Simulation summary

When an O vacancy (charge +1; the missing O was bonded to 1 In, 1 Ga and 2 Zn; nearest metals Ga at 1.9 Å, Zn at 2.2 Å, Zn at 2.3 Å, In at 2.5 Å and Zn at 3.3 Å) in InGaZnO4 with an amorphous structure is calculated with LAK on r²SCAN geometries (remark: not checked against measurements; a learned potential made the glass; it may ionize in a larger cell; this form is never the stable one in HSE06), the standard deviation of the whole ESR pattern from In, Ga and H hyperfine splittings is 73.2 mT, the standard deviation of the whole ESR pattern from In, Ga and H hyperfine splittings (without the nucleus that adds most) is 28.0 mT and the participation ratio of the spin (as a share of a cell of about 170 atoms) is 0.049. When an O vacancy (charge +1; the missing O was bonded to 3 Ga; nearest metals Ga at 1.8 Å, Ga at 2.4 Å, Ga at 2.8 Å, Ga at 2.9 Å and Ga at 3.1 Å) in amorphous In-Ga-Zn-O (In:Ga:Zn = 1:4:1) is calculated with DFT-r2SCAN (remark: not checked against measurements; a learned potential made the glass; this form is never the stable one in HSE06), the standard deviation of the whole ESR pattern from In, Ga and H hyperfine splittings is 121.9 mT, the standard deviation of the whole ESR pattern from In, Ga and H hyperfine splittings (without the nucleus that adds most) is 9.1 mT and the participation ratio of the spin (as a share of a cell of about 170 atoms) is 0.023. When an O vacancy holding one H (charge 0; as H on metal; the missing O was bonded to 3 Ga; nearest metals Ga at 1.3 Å, Ga at 1.7 Å, Ga at 2.8 Å, Ga at 3.3 Å and Ga at 3.5 Å) in a-Ga-Zn-O (cation ratio Ga:Zn = 5:1) is calculated with LAK on r²SCAN geometries (remark: not checked against measurements; a learned potential made the glass; this form is never the stable one in HSE06), the standard deviation of the whole ESR pattern from In, Ga and H hyperfine splittings is 81.5 mT, the standard deviation of the whole ESR pattern from In, Ga and H hyperfine splittings (without the nucleus that adds most) is 39.2 mT and the participation ratio of the spin (as a share of a cell of about 170 atoms) is 0.050. We ran HSE06 on r²SCAN geometries on an O vacancy (charge +1; the missing O was bonded to 3 Ga; nearest metals Ga at 1.8 Å, Ga at 2.3 Å, Ga at 2.7 Å, Ga at 2.9 Å and Ga at 3.0 Å) in a-In-Ga-O (cation ratio In:Ga = 1:2) (remark: not checked against measurements; a learned potential made the glass; it may ionize in a larger cell; this form is never the stable one in HSE06) and found that its standard deviation of the whole ESR pattern from In, Ga and H hyperfine splittings is 134.6 mT, its standard deviation of the whole ESR pattern from In, Ga and H hyperfine splittings (without the nucleus that adds most) is 21.7 mT and its participation ratio of the spin (as a share of a cell of about 180 atoms) is 0.022. When an O vacancy (charge +1; the missing O was bonded to 1 Ga and 2 Zn; nearest metals Ga at 1.8 Å, Zn at 2.1 Å, Zn at 2.2 Å, Ga at 2.9 Å and Ga at 3.3 Å) in amorphous Ga-Zn oxide (Ga:Zn = 1:1) is calculated with HSE06 on r²SCAN geometries (remark: not checked against measurements; a learned potential made the glass; this form is never the stable one in HSE06), the standard deviation of the whole ESR pattern from In, Ga and H hyperfine splittings is 45.2 mT, the standard deviation of the whole ESR pattern from In, Ga and H hyperfine splittings (without the nucleus that adds most) is 4.1 mT and the participation ratio of the spin (as a share of a cell of about 160 atoms) is 0.044. When an O vacancy (charge +1; the missing O was bonded to 1 In and 3 Zn; nearest metals Zn at 2.0 Å, In at 2.0 Å, Zn at 2.3 Å, Zn at 2.4 Å and Zn at 3.6 Å) in a-In-Zn-O (cation ratio In:Zn = 1:5) is calculated with DFT-r2SCAN (remark: not checked against measurements; a learned potential made the glass; this form is never the stable one in HSE06), the standard deviation of the whole ESR pattern from In, Ga and H hyperfine splittings is 103.3 mT, the standard deviation of the whole ESR pattern from In, Ga and H hyperfine splittings (without the nucleus that adds most) is 5.0 mT and the participation ratio of the spin (as a share of a cell of about 150 atoms) is 0.098. When an O vacancy (charge +1; the missing O was bonded to 2 In and 2 Ga; nearest metals In at 2.1 Å, Ga at 2.3 Å, In at 2.3 Å, Ga at 2.4 Å and In at 3.0 Å) in amorphous In-Ga-Zn-O (In:Ga:Zn = 3:2:1) is calculated with LAK on r²SCAN geometries (remark: not checked against measurements; a learned potential made the glass; it may ionize in a larger cell; this form is never the stable one in HSE06), the standard deviation of the whole ESR pattern from In, Ga and H hyperfine splittings is 380.2 mT, the standard deviation of the whole ESR pattern from In, Ga and H hyperfine splittings (without the nucleus that adds most) is 43.5 mT and the participation ratio of the spin (as a share of a cell of about 170 atoms) is 0.062. We ran DFT-r2SCAN on an O vacancy (charge +1; the missing O was bonded to 1 Ga and 2 Zn; nearest metals Ga at 1.9 Å, Zn at 2.1 Å, Zn at 2.5 Å, Zn at 3.2 Å and Ga at 3.3 Å) in amorphous In-Ga-Zn-O (In:Ga:Zn = 1:1:2) (remark: not checked against measurements; a learned potential made the glass; this form is never the stable one in HSE06) and found that its standard deviation of the whole ESR pattern from In, Ga and H hyperfine splittings is 75.9 mT, its standard deviation of the whole ESR pattern from In, Ga and H hyperfine splittings (without the nucleus that adds most) is 9.0 mT and its participation ratio of the spin (as a share of a cell of about 160 atoms) is 0.036. When an O vacancy (charge +1; the missing O was bonded to 2 In and 1 Ga; nearest metals Ga at 2.0 Å, In at 2.3 Å, In at 2.7 Å, Zn at 3.6 Å and Ga at 3.8 Å) in amorphous In-Ga-Zn oxide (In:Ga:Zn = 10:1:1) is calculated with HSE06 on r²SCAN geometries (remark: not checked against measurements; a learned potential made the glass; this form is never the stable one in HSE06), the standard deviation of the whole ESR pattern from In, Ga and H hyperfine splittings is 87.9 mT, the standard deviation of the whole ESR pattern from In, Ga and H hyperfine splittings (without the nucleus that adds most) is 51.7 mT and the participation ratio of the spin (as a share of a cell of about 180 atoms) is 0.033. We ran LAK on r²SCAN geometries on an O vacancy (charge +1; the missing O was bonded to 1 In and 2 Ga; nearest metals Ga at 1.8 Å, In at 2.3 Å, Ga at 2.6 Å, Ga at 3.4 Å and Ga at 3.8 Å) in amorphous In-Ga-Zn-O (In:Ga:Zn = 2:3:1) (remark: not checked against measurements; a learned potential made the glass; this form is never the stable one in HSE06) and found that its standard deviation of the whole ESR pattern from In, Ga and H hyperfine splittings is 106.4 mT, its standard deviation of the whole ESR pattern from In, Ga and H hyperfine splittings (without the nucleus that adds most) is 31.7 mT and its participation ratio of the spin (as a share of a cell of about 170 atoms) is 0.032. We ran HSE06 on r²SCAN geometries on an O vacancy (charge +1; the missing O was bonded to 2 In and 2 Zn; nearest metals Zn at 1.8 Å, Zn at 2.3 Å, In at 2.4 Å, In at 2.6 Å and Zn at 2.8 Å) in a-In-Zn-O (cation ratio In:Zn = 1:3) (remark: not checked against measurements; a learned potential made the glass; it may ionize in a larger cell; this form is never the stable one in HSE06) and found that its standard deviation of the whole ESR pattern from In, Ga and H hyperfine splittings is 36.4 mT, its standard deviation of the whole ESR pattern from In, Ga and H hyperfine splittings (without the nucleus that adds most) is 31.1 mT and its participation ratio of the spin (as a share of a cell of about 150 atoms) is 0.080. We ran HSE06 on r²SCAN geometries on an O vacancy (charge +1; the missing O was bonded to 4 In; nearest metals In at 2.1 Å, In at 2.2 Å, In at 2.6 Å, In at 2.6 Å and In at 3.7 Å) in amorphous In-Ga-Zn-O (In:Ga:Zn = 3:1:1) (remark: not checked against measurements; a learned potential made the glass; the structure isn't a minimum in HSE06; it may ionize in a larger cell; this form is never the stable one in HSE06) and found that its standard deviation of the whole ESR pattern from In, Ga and H hyperfine splittings is 281.5 mT, its standard deviation of the whole ESR pattern from In, Ga and H hyperfine splittings (without the nucleus that adds most) is 91.3 mT and its participation ratio of the spin (as a share of a cell of about 170 atoms) is 0.061.